Calculations on a sheet of CaPb3I8 (+3% biaxial strain in its plane) with RPBE yield a lowest optical phonon at the zone centre (negative if imaginary) of 24.05 cm⁻¹.
With r2SCAN, we obtain for Al3AsBi2 in P3m1 a lowest optical phonon at the zone centre (negative if imaginary) of 34.80 cm⁻¹.
With r2SCAN, we obtain for NiAs-type NbS ((0001)-plane biaxial strain: +3%) a lowest optical phonon at the zone centre (negative if imaginary) of 146.0 cm⁻¹.
With PET-OMat-S (machine-learned potential), we obtain for Pb5Ge11 in P3m1 a lowest optical phonon at the zone centre (negative if imaginary) of 18.09 cm⁻¹.
With PBEsol, we obtain for cubic diamond (C) ((001)-plane biaxial strain: +3%) a lowest optical phonon at the zone centre (negative if imaginary) of 1228 cm⁻¹, a mean electronic relative permittivity of 5.966, a long-wavelength refractive index (mean over directions) of 2.443 and a birefringence (extraordinary less ordinary index) of -0.086. As measured, unstrained C (diamond, Fd-3m) has an electronic permittivity of 5.7 (from n squared) and a refractive index of 2.42 (visible light). As measured, unstrained C (graphite, P63/mmc) has a size of the birefringence of 0.5 (single crystal).
With EAM (force field), we obtain for Ta2Ag in I4/mcm a lowest optical phonon at the zone centre (negative if imaginary) of 55.00 cm⁻¹.
With PBEsol, we obtain for TaMn2Al in Fm-3m a lowest optical phonon at the zone centre (negative if imaginary) of 223.2 cm⁻¹.
With MACE-MPA-0 (machine-learned potential), we obtain for Li4MgCdO4 in C2/m a lowest optical phonon at the zone centre (negative if imaginary) of 74.16 cm⁻¹.